First-principles data

Task: estimate the PBEsol on HSE06 geometries result for Mn(Zn) in wurtzite OZn (P63mc, No. 186) (charge +2, spin 3/2, about Cs symmetry, nucleus: Zn with 4 O at 1.94 to 2.13 Å, 3.28 Å from the atom with the most spin, mean of 3 alike).
Answer: eQV_zz/h (⁶⁷Zn) 26.1 MHz and net unpaired spin inside the atomic Voronoi polyhedron 0.006 electrons